## Si (silicon), fluorine–gold complex (F(i)–Au(Si)), charge 0, spin 1, about Cs symmetry, nucleus: Si with 3 Si at 2.33 to 2.34 Å and 1 Au at 2.43 Å, with the most spin, mean of 3 alike
PBEsol on HSE06 geometries results
remark: the ground state is unsure; the isotropic part lacks core polarization
isotropic ²⁹Si hyperfine coupling a: -32.9 MHz
axial ²⁹Si hyperfine coupling b (A∥ = a + 2b): -12.7 MHz